Simulation summary

formula & space group & case & functional & remark & ω_max(Γ) [cm^-1] \\
\hline
Rb2InBiI6 & R3, no. 146 & at a pressure of 4 GPa & r²SCAN & without LO-TO splitting & 138 \\